## Li2AgCaF8 (C2/m)
hybrid DFT (HSE06) results
calculated smallest direct band-gap energy Eg,dir: 2.19 eV

## Ti2Zn5Ge (Pbam)
DFT (r2SCAN) results
volume: 15 Å3/atom

## Y7Pt2Bi2 (Imm2)
DFT (r2SCAN) results
volume: 28 Å3/atom

## Cs2Pd2ThTe4 (C2/m)
r2SCAN+rVV10 results
Pd 4d projected DOS at the Fermi level (states/eV per Pd atom): 0.63
Th 6d projected DOS at the Fermi level (states/eV per Th atom): 0.19
Th 5f projected DOS at the Fermi level (states/eV per Th atom): 0.16
Te 5s projected DOS at the Fermi level (states/eV per Te atom): 0.010
Te 5p projected DOS at the Fermi level (states/eV per Te atom): 0.41

## La2Cu3In (Fmmm)
DFT (r2SCAN) results
ε2^inter(3 eV): 8.3
ε2^inter(5 eV): 6.2

## La6Ga2Bi (Immm)
DFT (r2SCAN) results
4p orbital population per Ga atom (occupied states): 2.2
EF-referenced center of mass of the occupied Ga 4p partial DOS: -1.23 eV
6s orbital population per Bi atom (occupied states): 1.6
EF-referenced center of mass of the occupied Bi 6s partial DOS: -10.90 eV
6p orbital population per Bi atom (occupied states): 3.6
EF-referenced center of mass of the occupied Bi 6p partial DOS: -2.57 eV

## LaCu2Zn (P63/mmc)
DFT (r2SCAN) results
L*: 81
CIELAB red-green coordinate a*: 0.00
color parameter b*: 7
CIELAB chroma: 7

## Y5BiSb4 (Immm)
r2SCAN+rVV10 results
principal EFG component Vzz at the Bi site: -3.01 ×10²¹ V/m²
bismuth electric field gradient (EFG) asymmetry parameter: 0.08
Bi quadrupolar coupling constant CQ (absolute value): 30.7 MHz
highest nuclear quadrupole resonance frequency of bismuth: 5.11 MHz

## LaYAgZn (P4mm)
DFT (r2SCAN) results
principal EFG component Vzz at the Ag site: -1.74 ×10²¹ V/m²
silver electric field gradient (EFG) asymmetry parameter: 0.00
principal EFG component Vzz at the Zn site: -0.04 ×10²¹ V/m²

## ScPdSi2 (Cmcm)
DFT (r2SCAN) results
real part of the dielectric function at 633 nm: 1.1
imaginary part of the dielectric function at 633 nm: 17

## MgCu2-type ScNi2
DFT (r2SCAN) results
DOS(EF): 0.63 per eV per atom

## HfNF (Pmmn)
r2SCAN+rVV10 results
avg. Bader vol. (Hf): 10.7 Å^3
avg. Bader vol. (N): 14.0 Å^3
avg. Bader vol. (F): 14.0 Å^3

## L12 Mn3Rh
DFT (r2SCAN) results
volume: 14 Å3/atom

## Hf3Fe8Al (R3m)
DFT (r2SCAN) results
net magnetization: 1.3 μ_B/atom

## ZnIn2SnSb4 (I-42m)
r2SCAN+rVV10 results
rigidity modulus: 24.4 GPa
modulus of elasticity: 62.6 GPa
transverse contraction ratio: 0.28
crystallographic density Dx: 5.69 g/cm3
bulk modulus of elasticity: 47.7 GPa
AU: 0.59

## SrMo(PO4)2 (P-1)
r2SCAN+U results
avg. Bader vol. (Sr): 17.8 Å^3
avg. Bader vol. (Mo): 11.5 Å^3
avg. Bader vol. (P): 2.8 Å^3
avg. Bader vol. (O): 15.9 Å^3